Calculated properties

Crystal  Symmetry  System  experiment  Method  Remark  Result
LaYTa2O8  P2  +2.4% biaxial strain in the (001) plane, other dimensions held  -  DFT (PBE)  -  computed band gap Eg 4.0 eV
InScN2  #115  using the InGaN2 cell parameters  -  LAK  -  computed band gap Eg 2.1 eV
NaZnP  #129  +3% strain along [001], no Poisson relaxation  -  DFT (PBEsol)  doubtful  average high-frequency dielectric constant 9.861
Sr2GaNbO6  #123  -  -  DFT (PBEsol)  doubtful  electron band mass 0.41 m_e
AlBN2  Pmc21  +1% uniaxial strain along [100]  -  DFT (LDA)  -  E_strain 1.169 meV atom⁻¹; applied uniaxial stress (σ > 0 for tension) 4.734 GPa
InGaAlP3  Imm2  -  -  DFT (PBE)  -  volume 23 Å3/atom
HfPtS2Se2  #6  +6.75% [010]/[100] shear strain  -  DFT (PBE)  -  hole effective mass (harmonic mean over directions) 0.545 m_e
HfSnF8  #3  -  -  PET-MAD-S 1.6+D3(BJ) (machine-learned potential)  -  lowest ω_opt(Γ) (< 0 if imaginary) 102.0 cm^-1
Sn5Si6  C2/c  at 2 GPa  -  DFT (PBE)  -  volume 22 Å3/atom
AlSb (aluminum antimonide)  -  -  bulk modulus 59 GPa (polycrystal, 298 K)  MACE-MPA-0+D3(BJ) (machine-learned potential)  -  B0 62 GPa
NaSbF6 (sodium hexafluoroantimonate(V))  #225  -  -  RPBE  doubtful  hole effective mass (harmonic mean over directions) 5.255 m_e
YFe2  #194  non-spin-polarized  -  DFT (PBE)  doubtful: it includes the strain energy of another functional's geometry  relative energy vs. the run started from ferromagnetic order 198.0 meV per Fe atom
AgInClBr  #38  -  -  rev-vdW-DF2  -  lattice constant a 3.954 Å; lattice parameter b 4.074 Å; mass density 4.995 g cm⁻³; average nearest-neighbor distance 2.787 Å
Ce2SnPbO6  #146  -  -  r2SCANh  -  computed band gap Eg 2.2 eV
Pb2SSe  #166  -  -  DFT (PBEsol)  -  volume 27 Å3/atom
TiMoCo4  #216  -  -  DFT (PBE)  -  mass density 8.704 g cm⁻³; average nearest-neighbor distance 2.468 Å; lattice constant a 6.617 Å; average Mo-site bond length (16 nearest neighbors) 2.774 Å